GGA-PBEsol gives half-Heusler ErNiSb (-1% biaxial strain in the (110) plane) a mean density of states in a window of roughly ±0.2 eV centred on E_F of 2.589 states/eV per atom, a mean magnitude of the group velocity on the Fermi surface of 0.519 10⁵ m/s, a spin polarisation near the Fermi level of -92.71 %, a largest local magnetic moment (spin contribution) of 2.662 Bohr magnetons, a strain energy of 2.147 meV/atom and an average in-plane stress (σ_xx + σ_yy)/2 (tensile > 0) of -1.840 GPa.
GGA-PBEsol gives Sc2TaC2 (space group No. 15) (-1% biaxial strain in the (001) plane) a mean density of states in a window of roughly ±0.2 eV centred on E_F of 0.409 states/eV per atom, a strain energy of 2.972 meV/atom and an average in-plane stress (σ_xx + σ_yy)/2 (tensile > 0) of -3.454 GPa.